1. electron-impact dissociative attachment of SiF<sub>3</sub>O gas forming SiF<sub>3</sub> and O⁻: ωB97M-V//ωB97X-D3(BJ) (remark: not checked against measurements) thermodynamic threshold (T = 0 K) 3.54 eV
2. native cobalt oxide, modelled as wurtzite CoO(0001) with 5.7 bridging OH/nm², reaction OH* + aniline → NHPh* + H2O, 1.40 nm² cell, gas at 10 Pa: transition-state theory on HSE06-D3(BJ)//r2SCAN+rVV10 (remark: r2SCAN+rVV10 missed its lab check on sticking probabilities) lg(k<sub>rev</sub>/s⁻¹), T = 250 °C 12.9, log10 of the reaction probability at 250 °C -2.3
3. splitting of adsorbed SiI into iodine and silicon adatoms on the CoSi(100) face with a mixed cobalt and silicon termination: harmonic transition-state theory on r2SCAN+rVV10//rev-vdW-DF2 (remark: the same calculation in rev-vdW-DF2 missed its lab check on barriers; the slab's lower magnetic state isn't used) log₁₀ of the forward rate constant k<sub>f</sub> (s⁻¹) at 200 °C 10.2, log₁₀ of the forward rate constant k<sub>f</sub> (s⁻¹) at 300 °C 10.6, log₁₀ of the forward rate constant k<sub>f</sub> (s⁻¹) at 400 °C 10.8, log10 of the reverse reaction rate per site in s⁻¹ at unit coverages and 300 °C 11.5
4. CaPdPb in P-62m, No. 189, r2SCAN structure: HSE06 + Boltzmann transport with a constant mean free path (remark: not checked against measurements) relative resistivity change in a transverse magnetic field (orbital effect, averaged over three axes, B times mean free path of 100 T nm) 1.7 %, relative resistivity change in a transverse magnetic field (orbital effect, averaged over three axes, B times mean free path of 1000 T nm) 32 %, orbital LMR at B × MFP = 100 T nm (mean of three axes) 0.78 %, orbital LMR at B × MFP = 1000 T nm (mean of three axes) 11 %
5. amorphous SiO2 with 1.4 free OH per nm², recoil ejection of O from the surface, kick along the outward normal to the O atom, which has 2 O-Si bonds to the surface and lies 0.64 Å below the highest atom, 1.45 nm² cell at 0 K, one trajectory after a recoil of 11.25 eV: r2SCAN molecular dynamics (remark: a learned potential made the glass) m(O) within the atomic spheres at t = 4.75 fs 0.00 Bohr magnetons, m(O) within the atomic spheres at t = 10.37 fs 0.00 Bohr magnetons, m(O) within the atomic spheres at t = 18.17 fs 0.23 Bohr magnetons, m(O) within the atomic spheres at t = 27.17 fs 1.32 Bohr magnetons, m(O) within the atomic spheres at t = 40.67 fs 1.43 Bohr magnetons, m(O) within the atomic spheres at t = 57.17 fs 1.49 Bohr magnetons
6. lone Cu adatom on two epitaxial W monolayers strained to the in-plane lattice of the underlying Mo(110): RPBE (remark: the same calculation in r2SCAN+rVV10 missed its lab check on metal adatoms; the added element's arrangement is assumed) E<sub>ads</sub> (vs. isolated atom, negative = bound) -3.027 eV
7. gas-phase dissociative ionization e⁻ + V(O)Me2 → V(O)Me + CH3⁺ + 2 e⁻: PBE0-D3(BJ)//ωB97X-D3(BJ) (remark: not checked against measurements) thermodynamic threshold (T = 0 K) 12.42 eV
8. O dangling bond (backed by one Si) with F in place of the O near the interface of SiO2 on Si(001), 4.0 Å into the amorphous SiO2 from interface 1: HSE06 hybrid DFT (remark: one site in one model; not checked against measurements) passivation reaction energy (negative if exothermic) exchanging atoms with F2 molecules and O2 molecules (Fermi level at mid-gap of Si) -2.50 eV
9. clean (0001) facet of Co, reaction MoO2Cl2 → MoOCl2* + O* at a full inhibitor layer of butanethiol (bound by BuSH → C4H9S* + ½ H2; 6.1 per nm²), 1.47 nm² cell, gas at 10 Pa: transition-state theory on r2SCAN+rVV10 (remark: not checked against measurements; from a constrained structure, not a true saddle; the inhibitors move aside, over an unknown barrier; the top may be a constrained point on the way into the layer; with estimated vibrations) Arrhenius E<sub>a</sub> of the reaction from the adsorbed state at 400 °C 2.43 eV, log₁₀ of the Arrhenius prefactor for the surface reaction starting from the adsorbed state, in s⁻¹, at 400 °C 12.8, log10 of the rate constant from the adsorbed state in s⁻¹ at 400 °C -5.4, lg(k<sub>rev</sub>/s⁻¹), T = 400 °C -0.8, log10(forward TOF / s⁻¹) at 400 °C, without the back reaction -14.7
10. the gas-phase reaction Ta((CH3)3CN)(N(CH3)2)3 → TaH((CH3)3CN)(N(CH3)2)2 + CH3NCH2: PBE0-D3(BJ) (remark: the same calculation in ωB97M-V missed its lab check on main-group barriers; the saddle lies below the separated products) ΔH‡(298 K), single step 192.9 kJ mol⁻¹, activation entropy at 298 K and 1 bar (one step) -5 J/(mol K)
11. normal In-O bond near the amorphous SiO<sub>2</sub>/amorphous InGaZnO<sub>4</sub> interface (model 2), 0.4 Å into the amorphous SiO2 from interface 1, total charge 0, reaction: In-O + NH3 → In-NH2 + H-O: HISS (remark: one path at one site in one model; the bonds that change differ from those named; may include a change elsewhere in the stack; not checked against measurements) initial-state energy on the reaction path, measured from the bare neutral site and isolated NH<sub>3</sub> -0.43 eV, saddle-point energy relative to the neutral site and NH<sub>3</sub> at infinite separation 2.75 eV, formation energy of the final state from the neutral site and gas-phase NH<sub>3</sub> 2.59 eV
12. gas-phase reaction ZrCp(NMe2)3 + NH3 → Zr(NH2)(NMe2)3 + CpH: transition-state theory on ωB97M(2)//PBE0-D3(BJ) (remark: not checked against measurements; the barrier from the reactants' complex may be much higher) log10 of the pseudo-first-order rate coefficient (s⁻¹) at 200 °C under 100 Pa of the co-reactant -13.0, log10 of the pseudo-first-order rate coefficient (s⁻¹) at 300 °C under 100 Pa of the co-reactant -10.3, log10 of the pseudo-first-order rate coefficient (s⁻¹) at 400 °C under 100 Pa of the co-reactant -8.4
13. AlN(0001) surface terminated by NH<sub>2</sub> on three quarters of the top Al and by NH<sub>3</sub> on the remaining quarter, reaction N-H* + Ru(EtCp)2 → N-Ru(EtCp)* + EtCpH (Ru(EtCp)2 = bis(ethylcyclopentadienyl)ruthenium), 1.00 nm² cell, gas at 10 Pa: transition-state theory on HSE06-D3(BJ)//r2SCAN+rVV10 (remark: r2SCAN+rVV10 missed its lab check on sticking probabilities; a lower path may exist; crowded by its periodic images; the polar slab has an unscreened field) Arrhenius E<sub>a</sub> of the reaction from the adsorbed state at 250 °C 3.58 eV, log10 of the rate constant from the adsorbed state in s⁻¹ at 250 °C -21.5
14. bis(hexafluoroacetylacetonato)palladium adsorbed on bare Cu(111), coverage 0.67 per nm², intact: rev-vdW-DF2 shortest bond from adsorbate C to surface Cu 2.13 Å
15. Si<sub>2</sub>N<sub>2</sub>O layer on Si(001), Si dangling bond (backed by three Si, a centre of the Pb family) near the interface, 0.9 Å into the Si from interface 1, Fermi level at the VBM of Si, against H2 molecules: HSE06 hybrid DFT (remark: one site in one model; not checked against measurements) formation energy relative to the H-passivated site (q = +1) 0.84 eV, formation energy relative to the H-passivated site (q = 0) 0.97 eV, formation energy relative to the H-passivated site (q = -1) 2.07 eV
16. cluster of 4 Pd atoms on Si(111) with each top Si atom bonded to one CH<sub>3</sub>, unreacted with the surface: rev-vdW-DF2 (remark: the same calculation in r2SCAN+rVV10 missed its lab check; a much lower form may have been missed; rests on an intact structure that is metastable against reacting with the surface; the flat form isn't level) energy of the heaped or upright form less the flat-lying form -1.44 eV
17. bare RuAl(110), reacted Pt(MeCp)Me3 (split into C8H12Pt (on Al and Ru), CH3 (on Al and Ru) and H (on Ru)), coverage 1.00 per nm²: r2SCAN on r2SCAN+rVV10 geometries (remark: other products may be lower) adsorbate-modified work function 3.93 eV
18. a-InGaZnO (In:Ga:Zn = 4:2:3), Zn atom (bonded to 4 O at 1.94 to 2.06 Å), defect-free, quenched sample 3: r2SCAN with semicore states (remark: such values missed their lab check; a learned potential made the glass) zinc-67 quadrupolar coupling C_Q 29.3 MHz
19. wurtzite Al0.67Sc0.33N with Si on 12.5% of the cation sites and compensating vacancies on 4.17% of the cation sites, stress-free, one quasi-random Al24Sc16Si6N48 cell: r2SCAN+rVV10 (remark: this method missed its lab check) thickness-extensional coupling factor squared, k_t² 15.5 %
20. cadmium sulfide in P6<sub>3</sub>mc, No. 186, interstitial sodium atom at an I₂-type stacking fault on (0001), charge +1: r2SCAN meta-GGA (remark: not checked against measurements) minimum segregation energy over sites in the planar fault, for the side of the polar fault on which the defect has the lower energy, negative if bound to the fault 0.340 eV, dopant segregation energy at the most favorable site near the fault, taken from the side of the polar fault with the lower dopant energy, negative values meaning segregation is favored 0.005 eV
21. amorphous InGaZnO<sub>4</sub> (a-InGaZnO<sub>4</sub>), 24 In atoms, defect-free, quenched sample 1: r2SCAN meta-GGA (remark: not checked against measurements; a learned potential made the glass) one-sigma scatter of initial-state 1s BE shifts among In atoms 0.32 eV, lowest In 1s core-electron binding energy (CEBE) shift from the site average in the initial-state picture -0.58 eV, highest initial-state In 1s binding energy minus the mean for the same atoms 0.72 eV
22. the reaction NH3* + I* → NH2* + HI* on Si-terminated ZrSi2(021) (axes c < a < b): harmonic transition-state theory on rev-vdW-DF2 (remark: this method missed its lab check on barriers) common logarithm of the rate constant of the forward reaction in s⁻¹ per site, at 200 °C and unit coverages -0.4, common logarithm of the rate constant of the forward reaction in s⁻¹ per site, at 300 °C and unit coverages 1.9, common logarithm of the rate constant of the forward reaction in s⁻¹ per site, at 400 °C and unit coverages 3.5, log10 of the reverse reaction rate per site in s⁻¹ at unit coverages and 300 °C 8.3
23. amorphous In-Ga-Zn oxide (In:Ga:Zn = 10:1:1), O atom (neighbours Zn at 1.98 Å (which has 5 O), In at 2.19 Å (5 O), In at 2.24 Å (6 O), In at 2.37 Å (6 O); 2.38 Å from the defect) at an O vacancy (charge +2; the missing O was bonded to 2 In and 1 Zn; nearest metals In at 2.1 Å, Zn at 2.2 Å, In at 2.6 Å, In at 3.3 Å and In at 3.4 Å): r2SCAN with a full core hole (remark: such values missed their lab check; a learned potential made the glass) O K-edge absorption onset shift relative to the same atom without the defect 0.21 eV, O K-edge XAS centroid shift vs. the same atom in the defect-free structure -0.30 eV
24. niobium trialuminide in I4/mmm, No. 139, 0.2 at.% excess Nb, D022 structure: r2SCAN + transition-state theory with r2SCAN vibrations (remark: this method missed its lab check on diffusion in compounds; leaves out a mechanism that could be faster; a lower path may exist) Arrhenius activation energy of the basal-plane mass-transport diffusion coefficient of Al (not the tracer coefficient) at 300 °C 2.66 eV, log10 D of Al (D in cm²/s, net transport, not tracer) at 100 °C, perpendicular to the c axis -37.8, log10 D of Al (D in cm²/s, net transport, not tracer) at 300 °C, perpendicular to the c axis -25.2, log10 D of Al (D in cm²/s, net transport, not tracer) at 400 °C, perpendicular to the c axis -21.7, basal-plane Arrhenius prefactor of the net-transport diffusivity of Al, not tracer 0.02 cm²/s, basal-plane activation volume ΔV* of the net-transport diffusion coefficient of Al (not the tracer coefficient) 0.86 atomic volumes
25. one Ar atom on substrate-free graphene with a hexagonal six-vacancy cluster and N_C substitutions at its 6 rim sites: rev-vdW-DF2 on r2SCAN+rVV10 geometries (remark: r2SCAN+rVV10 missed its lab check on the few such cases measured) physisorption binding energy E<sub>b</sub> (negative for a bound state) -0.136 eV
26. Ta(110) with 3.3×10¹⁴ cm⁻² Cl adsorbed on the terrace, etch step *TaO + *Cl → TaOCl(g) (the Ta is an adatom, and takes Cl from the terrace), 1.23 nm² cell: rev-vdW-DF2//r2SCAN+rVV10 (remark: not checked against measurements; a higher saddle may lie on the way; its electronic state is in doubt; the open-shell product is less sure) effective activation energy E<sub>a</sub>,eff (largest uphill climb from any state to a later one, desorption included) 5.63 eV
27. gas-phase dissociation GaMeI → GaMe + I: CCSD(T)//ωB97X-D3(BJ) (remark: not checked against measurements) bond strength (BDE, 0 K) 1.61 eV
28. O interstitial in amorphous In-Ga-Zn-O (In:Ga:Zn = 1:3:2), at a site where it rests at charge 0 as a peroxide ion, with O bonded to Ga at 1.87 Å, Zn at 2.13 Å, In at 2.46 Å, and O bonded to In at 2.18 Å, In at 2.26 Å: r2SCAN meta-GGA (remark: a learned potential made the glass; not checked against measurements, and a related check on crystals missed; a single hole may be bound too weakly; one site in one model) acceptor level (0/−1) below E<sub>c</sub> 0.81 eV, double acceptor level (−1/−2) below E<sub>c</sub> 1.12 eV, acceptor level (0/−1) above E<sub>v</sub> 0.84 eV, double acceptor level (−1/−2) above E<sub>v</sub> 0.52 eV
29. 2H-tungsten diselenide in P6<sub>3</sub>/mmc, No. 194, Si incorporated on the Se sublattice (Si<sub>Se</sub>): HSE06 hybrid DFT (remark: a charge may not be stable) double acceptor level (−1/−2) above E<sub>v</sub> 1.36 eV, double acceptor level (−1/−2) below E<sub>c</sub> 0.15 eV
30. V_O in amorphous In-Ga-Zn-O (In:Ga:Zn = 3:1:1 at. ratio), mean over 4 sites with 3 In around the O site, Fermi level at the conduction band minimum, against ½O2: HSE06 hybrid DFT (remark: a learned potential made the glass; not checked against measurements; some of its traps are shallow in r2SCAN, and may ionise in a larger cell) formation energy at charge 0 3.00 eV
31. gaseous Fe(CO)2(NO)⁺, triplet, cation of: dicarbonyl(nitrosyl)iron: ωB97X-D3(BJ) zero-point energy E<sub>ZP</sub> 0.601 eV, lowest harmonic vibrational frequency 58 cm^-1, highest harmonic vibrational frequency 2322 cm^-1
32. interstitial H in the Rh(111) subsurface, the most weakly bound atom of an adsorbed layer of 14.2 H atoms/nm² (8 per cell), with the others left on the surface, most stable site up to 2.15 Å deep: rev-vdW-DF2 smallest of the three hydrogen vibration frequencies in the rigid-lattice approximation 654 cm^-1, middle of the three vibrational frequencies of H (host atoms fixed) 741 cm^-1, highest of the three vibrational frequencies of H (host atoms fixed) 751 cm^-1